Simulation summary

## ZrCo3Ga2 (P-3m1)
r2SCAN meta-GGA results
bulk modulus: 156 GPa

## YScHfSe5 (C2/m)
r2SCAN+rVV10 results
formation energy: -1.87 eV/atom

## Sr2LaCoO5 (Fmmm)
r2SCAN+U results
computed band gap: 1.58 eV

## BiScSnO5 (P212121)
r2SCAN+rVV10 results
density: 7.35 g/cm³
energy above competing phases: 16 meV/atom
cohesive energy: 5.44 eV/atom

## V2SiO6 (P21/c)
r2SCAN+U results
magnetic moment: 0.11 μB/atom

## HgMn2UO6 (R3)
r2SCAN+U+rVV10 results
magnetic moment: 0.00 μB/atom

## NiWS4 (Ibam)
r2SCAN+rVV10 results
density: 4.19 g/cm³
energy above competing phases: 257 meV/atom
cohesive energy: 4.70 eV/atom

## LiZn2ScS4 (P-3m1)
r2SCAN meta-GGA results
formation energy: -1.45 eV/atom